Simulation summary

rSCAN gives Sr2CuO2ClBr in I4mm (remark: doubtful: it includes the strain energy of another functional's geometry) a ΔHf of -2.31 eV atom⁻¹.

r2SCAN+rVV10 gives WBO4 in I-4, #82 a ΔHf of -2.04 eV atom⁻¹.